r2SCAN on HSE06 geometries predicts that C(N) in beta-trisilicon tetranitride (charge 0, spin 1/2, on the N site with 3 Si at a mean 1.73 Å, about C3h symmetry, nucleus: Si with 4 N at 1.73 Å, 4.32 Å from the atom with the most spin, mean of 6 alike) (remark: the isotropic part lacks core polarization) has a ²⁹Si isotropic hyperfine coupling constant of -1.03 MHz and an axial component b of the ²⁹Si hyperfine tensor (A∥ = a + 2b) of -0.31 MHz.
rev-vdW-DF2 predicts that the reaction Mo((CH3)3CN)(N(CH3)2)2* → Mo((CH3)3CN)(N(CH3)2)* + N(CH3)2* on Mo(111) (remark: this method missed its lab check) has a barrier height from the adsorbed reactant to the transition state of 0.19 eV.
r2SCAN+rVV10 predicts that Si0.5Ge0.5(100)-(2×1), with one H on each dimer atom, after replacing 6.5 H per nm² by I (1.23 nm² cell) (remark: from a provisional projection; one random arrangement of the alloy) has a mean ICOHP of the intact back bonds to Ge, Si before the modification (surface Ge bonded to 1 I of the added atoms) of -5.16 eV and a mean ICOHP of the intact back bonds to Ge, Si after the modification (surface Ge bonded to 1 I of the added atoms) of -4.92 eV.
DFT (PBEsol) gives substitutional Ge on the Ir site at the 1/2⟨110⟩ edge dislocation in cubic iridium [Fm-3m] (slip vector 1/2⟨110⟩ on (111), line sense along ⟨112⟩, one defect per 9.4 Å of dislocation length) a shortest interatomic distance to Ge at the core of 2.47 angstrom, a Löwdin charge on Ge at the dislocation core of -0.37 e, a distance r from the core center, most stable site of 3.4 angstrom and a percentage excess in Voronoi volume at its preferred site in the pristine core of 8.3 %.
r2SCAN meta-GGA gives the complex stacking fault on (1 1 1) with displacement vector 1/6[1 1 -2] in L12 Al3Lu (remark: not checked against measurements) a stacking fault energy of 0.622 J/m².
scalar-relativistic MP2 gives the isolated neutral Tc–Hf diatomic system (lowest potential curve found, separated-atom asymptote set to zero) (remark: not checked against measurements) a V(r = 0.4 Å) of 7075.3 eV, a V(r = 0.45 Å) of 4946.4 eV, a V(r = 0.5 Å) of 3467.4 eV, a V(r = 0.6 Å) of 1815.1 eV, a V(r = 0.7 Å) of 1024.4 eV and a V(r = 0.8 Å) of 594.2 eV.
PBEsol + Landauer transport predicts that the (41-52) twin boundary of HCP Ru (remark: the same calculation in r2SCAN missed its lab check) has a specific resistance of 0.708 fΩ m², a ⟨R⟩, average electron reflection probability of 51.6 % and a specific Landauer conductance (per unit area) of 0.7281 ×10¹⁵ S/m².
r2SCAN+rVV10 predicts that the 8-formula-unit SrTiO3 perovskite supercell with 4 Ba substituted for Sr (one quasi-random cell, (001) film clamped to the lattice of SrMoO3, space group Cc) (remark: not checked against measurements; for one orientation of the dopants) has an O contribution to the valence band maximum of 0.99, a titanium character of the conduction-band-edge states of 0.92 and an oxygen character of the conduction-band-edge states of 0.06.